DFT results

Crystal; Symmetry; System; Method; Average volume per atom [Å³/atom]
Co₃Cu₅; No. 187; at 12 GPa; SevenNet-0 (machine-learned potential); 11.8
Pt8GeSi7; Pm; -; PBE; 15.6
Al₂GaInO₆; No. 8; +1% uniaxial strain along [100]; PBE; 11.6
K₅NCl₂; No. 123; -; SevenNet-0 (machine-learned potential); 40.2